Simulation summary

HSE06-D3(BJ)//r²SCAN+rVV10 predicts that the ligand transfer F* + SiCl2(CH3)2 → Cl* + SiFCl(CH3)2, which hands Cl to a top In atom (originally bonded to 3 O and 3 F) on fluorinated bixbyite In2O3(111), with 3.4 F per nm² (1.78 nm² cell) (remark: not checked against measurements) has an E(most strongly bound state found) − E(separated reactants) of -2.11 eV and a ΔE_reaction, most strongly bound state found to noninteracting products of 0.97 eV.

rev-vdW-DF2//r²SCAN+rVV10 predicts that the ligand transfer F* + SiHCl(CH3)2 → Cl* + SiHF(CH3)2, which hands Cl to the added Hf atom (originally bonded to 6 F) on HfF₄(100) with one added HfF₄ unit (lateral cell area of 1.52 nm²) (remark: not checked against measurements) has an E(most strongly bound state found) − E(separated reactants) of -0.92 eV and a ΔE_reaction, most strongly bound state found to noninteracting products of 0.83 eV.

r²SCAN+rVV10 gives the ligand transfer F* + SiCl4 → Cl* + SiFCl3, which hands Cl to a top Sc atom (originally bonded to 5 F) on 5-fold site on the ScF₃(100) surface (lateral cell area of 1.62 nm²) (remark: not checked against measurements) an E(most strongly bound state found) − E(separated reactants) of -1.34 eV and a ΔE_reaction, most strongly bound state found to noninteracting products of 0.84 eV.

rev-vdW-DF2//r²SCAN+rVV10 gives the ligand transfer F* + TiCl4 → Cl* + TiFCl3, which hands Cl to a top Ga atom (originally bonded to 3 F and 2 O; already with 1 Cl in place of as many F) on F-terminated β-Ga₂O₃(010) (11.6 F/nm²) (lateral cell area of 1.37 nm²) (remark: not checked against measurements; the surface is metastable, as it has a lower form) an E(most strongly bound state found) − E(separated reactants) of -1.56 eV.

RPBE//r²SCAN+rVV10 gives the ligand transfer F* + HBr → Br* + HF, which hands Br to a top In atom (originally bonded to 6 F) on InF₃ (01-12) (lateral cell area of 1.17 nm²) (remark: not checked against measurements) an E(most strongly bound state found) − E(separated reactants) of -1.08 eV and a ΔE_reaction, most strongly bound state found to noninteracting products of 0.71 eV.

rev-vdW-DF2//r²SCAN+rVV10 gives the ligand transfer F* + Hhfac → hfac* + HF, which hands hfac to a top Zr atom (originally bonded to 6 F) on (100) surface of β-ZrF₄ (lateral cell area of 1.54 nm²) (remark: not checked against measurements) an E(most strongly bound state found) − E(separated reactants) of -1.05 eV and a ΔE_reaction, most strongly bound state found to noninteracting products of 0.70 eV.

rev-vdW-DF2//r²SCAN+rVV10 gives the ligand transfer F* + HI → I* + HF, which hands I to a top Hf atom (originally bonded to 5 F and 1 O) on amorphous HfO₂ with 6.7 F/nm² (lateral cell area of 1.19 nm²) (remark: not checked against measurements; one patch of a glass that a learned potential made; the surface is metastable, as it has a lower form) an E(most strongly bound state found) − E(separated reactants) of -0.55 eV and a ΔE_reaction, most strongly bound state found to noninteracting products of 0.87 eV.

rev-vdW-DF2//r²SCAN+rVV10 gives the ligand transfer F* + Sn(acac)2 → acac* + SnF(acac), which hands acac to a top Hf atom (originally bonded to 6 F) on non-crystalline HfOF₂ (lateral cell area of 1.39 nm²) (remark: not checked against measurements; one site of one small amorphous model) an E(most strongly bound state found) − E(separated reactants) of -2.57 eV and a ΔE_reaction, most strongly bound state found to noninteracting products of 1.83 eV.

rev-vdW-DF2//r²SCAN+rVV10 predicts that the ligand transfer F* + SOCl2 → Cl* + SOFCl, which hands Cl to a top Zn atom (originally bonded to 5 F) on ZnF₂ (110) (lateral cell area of 1.65 nm²) (remark: not checked against measurements) has an E(most strongly bound state found) − E(separated reactants) of -1.08 eV and a ΔE_reaction, most strongly bound state found to noninteracting products of 0.82 eV.

r²SCAN+rVV10 predicts that the ligand transfer F* + Zn(CH3)2 → CH3* + ZnF(CH3), which hands CH3 to a top Al atom (originally bonded to 2 O and 2 F) on amorphous Al₂O₃ with 7.2 F/nm² (lateral cell area of 1.11 nm²) (remark: not checked against measurements; one patch of a glass that a learned potential made; the surface is metastable, as it has a lower form) has an E(most strongly bound state found) − E(separated reactants) of -1.19 eV and a ΔE_reaction, most strongly bound state found to noninteracting products of 1.93 eV.